Relaxed structures from a DFT study of the reaction SiH4* + F* → SiH3* + HF* on Si-terminated tetragonal WSi2(112) precovered with 16.9 F per nm²

They can include metastable forms and reference structures, such as a clean host or a free molecule. Learned potentials proposed many of the starting structures, and made any amorphous part.

A slab (F21Si60W24), relaxed in rev-vdW-DF2 with the first 48 atoms held:
105
Lattice="12.8777 0 0 -3.2607 9.6582 0 0 0 25" pbc="T T F"
Si 3.079 3.092 6
Si 9.518 3.092 6
Si -0.154 6.311 6
Si 6.285 6.311 6
Si 3.051 9.531 6
Si 9.49 9.531 6
Si 5.51 2.3 6.67
Si 11.949 2.3 6.67
Si 2.276 5.519 6.67
Si 8.715 5.519 6.67
Si -0.957 8.739 6.67
Si 5.482 8.739 6.67
W 1.479 1.485 7.322
W 7.918 1.485 7.322
W 4.685 4.705 7.322
W 11.124 4.705 7.322
W 1.451 7.924 7.322
W 7.89 7.924 7.322
Si 3.887 0.671 7.973
Si 10.326 0.671 7.973
Si 0.654 3.89 7.973
Si 7.093 3.89 7.973
Si 3.86 7.109 7.973
Si 10.299 7.109 7.973
Si 3.085 3.098 8.643
Si 9.524 3.098 8.643
Si -0.148 6.317 8.643
Si 6.29 6.317 8.643
Si 3.057 9.537 8.643
Si 9.496 9.537 8.643
W 5.493 2.283 9.294
W 11.932 2.283 9.294
W 2.26 5.503 9.294
W 8.699 5.503 9.294
W -0.973 8.722 9.294
W 5.465 8.722 9.294
Si 1.462 1.468 9.946
Si 7.901 1.468 9.946
Si 4.668 4.688 9.946
Si 11.107 4.688 9.946
Si 1.435 7.907 9.946
Si 7.874 7.907 9.946
Si 3.893 0.676 10.616
Si 10.332 0.676 10.616
Si 0.66 3.896 10.616
Si 7.099 3.896 10.616
Si 3.866 7.115 10.616
Si 10.304 7.115 10.616
W -0.169 6.302 11.248
W 3.06 3.073 11.319
W 9.499 3.075 11.262
W 6.26 6.293 11.273
W 3.035 9.505 11.26
W 9.472 9.518 11.278
Si -1.003 8.69 11.855
Si 5.501 2.212 11.993
Si 11.881 2.284 12.014
Si 2.213 5.496 12.002
Si 8.67 5.455 12.001
Si 5.428 8.693 12.031
Si 1.373 1.44 12.509
Si 7.911 1.455 12.491
Si 4.653 4.676 12.497
Si 11.104 4.72 12.499
Si 1.465 7.883 12.463
Si 7.843 7.898 12.485
W 3.878 0.631 13.243
W 10.385 0.715 13.243
W 7.116 3.907 13.227
W 0.641 3.974 13.232
W 10.342 7.146 13.177
W 3.878 7.139 13.256
Si 2.764 2.741 13.843
Si 9.011 8.956 14.205
Si 8.987 2.493 14.325
Si 5.72 5.675 14.313
Si -0.834 8.594 14.305
Si -0.716 5.869 14.373
Si 2.465 8.87 14.419
F 9.284 6.322 15.023
Si 5.129 1.601 15.106
Si 11.778 1.667 15.144
F 5.998 3.006 15.067
F -0.484 3.205 15.063
Si 8.431 4.906 15.061
Si 5.238 8.086 15.113
F 6.08 9.507 15.094
F 6.625 0.687 15.234
F 9.897 3.977 15.179
Si 1.89 4.822 15.183
F 2.848 6.152 15.152
F 0.177 7.298 15.152
F 6.697 7.182 15.261
F 0.443 1.059 15.37
F 3.241 3.702 15.447
F 8.525 2.134 15.843
F 5.262 5.299 15.829
F 8.76 8.666 15.793
F -1.193 5.512 15.88
F 2.097 8.472 15.949
F 4.648 1.604 16.617
F 11.185 1.659 16.616
F 7.972 4.908 16.577
F 4.748 8.08 16.62
F 1.364 4.803 16.676
